Compound & Space group & Case & Theory & Remark & Result \\
\hline
hexagonal Mg$_5$In & P$\bar{6}$2m & (0001) plane strained biaxially by +2.4%, remaining dimensions unchanged & DFT (PBE) & - & mean distance to the nearest neighbour 3.199 Å; shortest distance from In to its first shell of neighbours 3.199 Å; longest distance from In to its first shell of neighbours 3.285 Å \\
monoclinic Cu$_2$PbO$_2$ & C2/c & +6.75% shear deformation between [100] and [010] & DFT (PBE) & - & mean distance to the nearest neighbour 1.954 Å; shortest distance from Pb to its first shell of neighbours 2.311 Å; longest distance from Pb to its first shell of neighbours 2.556 Å \\
hexagonal MoReSe$_4$ & P$\bar{6}$m2 & constrained to the MoReS$_4$ lattice & rVV10 & - & mean distance to the nearest neighbour 2.532 Å; mean distance from the Se site to its 3 nearest neighbours 2.532 Å \\
monoclinic Hf$_2$VN$_3$ & P2/m & (001) plane strained biaxially by +2.4%, remaining dimensions unchanged & DFT (PBEsol) & - & mean distance to the nearest neighbour 2.177 Å; shortest distance from Hf to its first shell of neighbours 2.129 Å; longest distance from Hf to its first shell of neighbours 2.324 Å \\
Ge4S7Se & R3m & on the lattice of Sn4S7Se & DFT (PBEsol) & - & mean distance to the nearest neighbour 2.490 Å; mean distance from the Ge site to its 6 nearest neighbours 2.511 Å \\
monoclinic LiAg$_3$Cl$_4$ & C2/m & (001) plane strained biaxially by +3%, remaining dimensions unchanged & DFT (PBE) & - & mean distance to the nearest neighbour 2.736 Å; shortest distance from Li to its first shell of neighbours 2.693 Å; longest distance from Li to its first shell of neighbours 2.759 Å \\
CaSnO3 & R-3 & +1% uniaxial strain along [0001], other dimensions held & DFT (PBEsol) & - & mean distance to the nearest neighbour 2.112 Å; shortest distance from O to its first shell of neighbours 2.068 Å; longest distance from O to its first shell of neighbours 2.461 Å \\
rhombohedral Ir$_6$Pt & R$\bar{3}$m & uniaxially strained by +1% along [0001], zero transverse strain & DFT (PBE) & - & mean distance to the nearest neighbour 2.732 Å; shortest distance from Pt to its first shell of neighbours 2.745 Å; longest distance from Pt to its first shell of neighbours 2.825 Å \\
tetragonal VMnP & P4/nmm & (110) plane strained biaxially by +3%, remaining dimensions unchanged & DFT (PBE) & doubtful & mean distance to the nearest neighbour 2.420 Å; shortest distance from V to its first shell of neighbours 2.478 Å; longest distance from V to its first shell of neighbours 2.772 Å \\
orthorhombic SrTiO$_3$ (strontium titanate) & Amm2 & (010) plane strained biaxially by +2%, remaining dimensions unchanged & DFT (PBE) & - & mean distance to the nearest neighbour 2.055 Å; shortest distance from Sr to its first shell of neighbours 2.673 Å; longest distance from Sr to its first shell of neighbours 3.051 Å \\
orthorhombic YTiCoNi & Pmc2$_1$ & constrained to the YScCoNi lattice & DFT (PBE) & - & mean distance to the nearest neighbour 2.451 Å \\
ZrS$_2$ (zirconium disulfide) & - & two-dimensional crystal, strained +0.75% along both in-plane axes & r2SCAN meta-GGA & - & mean distance to the nearest neighbour 2.576 Å; height between the outermost atoms 2.847 Å; shortest distance from Zr to its first shell of neighbours 2.576 Å; longest distance from Zr to its first shell of neighbours 2.576 Å \\
orthorhombic CoNi$_3$Si$_2$ & Pmc2$_1$ & +4.5% shear deformation between [100] and [010] & r2SCAN meta-GGA & - & mean distance to the nearest neighbour 2.270 Å; shortest distance from Co to its first shell of neighbours 2.290 Å; longest distance from Co to its first shell of neighbours 2.741 Å \\
otavite (cadmium carbonate) & R$\bar{3}$c & (0001) plane strained biaxially by +4.5%, remaining dimensions unchanged & DFT (PBEsol) & - & mean distance to the nearest neighbour 1.521 Å; shortest distance from C to its first shell of neighbours 1.303 Å; longest distance from C to its first shell of neighbours 1.303 Å \\
tetragonal Fe$_9$Pt$_2$Pd & P4/mmm & (100) plane strained biaxially by +4.5%, remaining dimensions unchanged & DFT (PBE) & - & mean distance to the nearest neighbour 2.681 Å; shortest distance from Fe to its first shell of neighbours 2.681 Å; longest distance from Fe to its first shell of neighbours 2.774 Å \\
tetragonal Ga$_2$AlN$_3$ & I$\bar{4}$m2 & +4.5% shear deformation between [100] and [001] & DFT (PBEsol) & - & mean distance to the nearest neighbour 1.908 Å; shortest distance from N to its first shell of neighbours 1.883 Å; longest distance from N to its first shell of neighbours 1.966 Å \\